Compound  Symmetry  System  Functional  Remark  Result
Ag5ScF8  C2  holes  r2SCAN + SOC  The undoped crystal's own electrons and holes change the coefficient by 10 μV/K or more up to 10¹⁹ per cm³ at 900 K, and the second set's often at heavier doping and lower temperature too. Those values, of which some even have their sign reversed, hang on the gap, and on giving electrons and holes the same relaxation time. r2SCAN usually makes a gap too narrow. HSE06 gives these bands a gap of 2.71 eV; The holes are so heavy that they may hop rather than move in bands, which the calculation assumes  Seebeck coefficient at 900 K (doping 1e+18 per cm³) -332 μV/K; Seebeck coefficient at 900 K (doping 1e+19 per cm³) 628 μV/K; Seebeck coefficient at 900 K (doping 1e+20 per cm³) 468 μV/K; Seebeck coefficient at 900 K (doping 1e+21 per cm³) 270 μV/K
CeHf3O8  P-1  -  r²SCAN  -  rms displacement at 298 K (Ce, a) 0.062 Å; rms displacement at 298 K (Ce, b) 0.063 Å; rms displacement at 298 K (Ce, c) 0.060 Å; rms displacement at 298 K (Hf, a) 0.060 Å; rms displacement at 298 K (Hf, b) 0.061 Å; rms displacement at 298 K (Hf, c) 0.059 Å